DFT results

r²SCAN+rVV10 predicts that perovskite-phase SrZrO3 with Ca occupying 2 of the Sr sites in 8 formula units (one special quasirandom structure, stress-free) (remark: not checked against measurements) has an energy of formation from the perovskites, 0.75 SrZrO3 + 0.25 CaZrO3 of 38.2 meV per formula unit.